Simulation summary

compound, symmetry, system, functional, remark, substitution energy [eV]
brownmillerite dicalcium aluminate, -, "Zr-for-Al substitution (4-fold site), site fraction 1/8", LDA, doubtful: it includes the strain energy of another functional's geometry, 2.2
TaW3, P4/mmm, "Sc substituting for Ta, 1 in 8", r2SCAN, -, 1.4
Sc2Se3 (scandium(III) selenide), C2/c, "Y-for-Sc substitution (site 1 of 2), site fraction 1/12", PBEsol, -, -0.3
HfVF6, Fm-3m, "Cr substituting for V, 1 in 4", PBEsol, -, 1.2
chromium gallium carbide MAX phase, -, "Na-for-Cr substitution, site fraction 1/16", r2SCAN, "doubtful: the cells may be in different spin or electronic states, so their differences needn't come from the stated change", 0.2
Cu3SbS4, Pmn2_1, "Pb-for-Cu substitution (site 1 of 2), site fraction 1/12", r2SCAN, -, 0.4
Zn2SnSiP4, I-4, "Pb-for-Si substitution, site fraction 1/5", r2SCAN-L, doubtful: it includes the strain energy of another functional's geometry, 1.4
ScHfIrRh, F-43m, "Ni-for-Rh substitution, site fraction 1/8", MACE-MPA-0 (machine-learned potential), -, 0.9
CuSn2GaO4, C2/m, "S substituting for O (next to 1 Ga and 3 Sn), 1 in 16", r2SCAN+rVV10, -, 3.3
BaRh2Sb, R-3m, "Pb-for-Sb substitution, site fraction 1/8", rev-vdW-DF2, doubtful: it includes the strain energy of another functional's geometry, 1.1
WAs2 (tungsten diarsenide), C2/m, "Nb-for-W substitution, site fraction 1/12", TM, doubtful: it includes the strain energy of another functional's geometry, -1.4
Ge3Zr2TiO9, P3, "Sn-for-Ge substitution (site 2 of 3), site fraction 1/9", LDA, doubtful: it includes the strain energy of another functional's geometry, -0.5